Calculated properties

GdPt5Sb (gadolinium platinum antimonide) [R-3, No. 148], (11-20) face by DFT (r2SCAN) -> specific surface energy 1.41 J m-2